Computed values

[r2SCAN0] As3 Ga1 In5 Sb3 in #25, uniaxially strained by +2.4% along [100]: computed VBM–CBM gap = 0.97 eV
[DFT-PBEsol] Ge1 Pt2 V1 in #139 (remark: not the ground state): E_form = -0.37 eV atom⁻¹
[optB86b-vdW] Li3Ag2Cu in Amm2: N(E) within ~0.2 eV of EF = 0.311 states/eV per atom
[hybrid DFT (HSE06)] Cr1 O10 Si4 Zn1 in #130: computed VBM–CBM gap = 4.26 eV
[DFT (LDA)] C8 O4 Se2 in #58: computed direct gap Eg,dir = 1.131 eV
[MS0] Fe4ZnGaN2 in P-6m2 (remark: doubtful: it includes the strain energy of another functional's geometry): E_form = 0.03 eV atom⁻¹
[hybrid DFT (HSE06)] ordered In0.625Al0.125Ga0.25P0.125As0.875 in #6, under biaxial strain of -4.5% in the (100) plane: computed direct gap Eg,dir = 0.835 eV, energy difference ΔE with respect to the unstrained lattice = 44.70 meV per atom, mean in-plane stress (negative in compression) = -6.335 GPa
[hybrid DFT (HSE06)] Lu3 Ni2 Pd1 in #123, under biaxial strain of -2% in the (100) plane: computed VBM–CBM gap = 0.00 eV